Computed values

A Zn atom (bonded to 4 O at 1.93 to 2.04 Å) in amorphous InGaZnO4 (cooled at 270 K/ps) (defect-free, quenched sample 5) was studied in r²SCAN with semicore states (remark: such values missed their lab check; a learned potential made the glass), where its ⁶⁷Zn C_Q equals 16.7 MHz.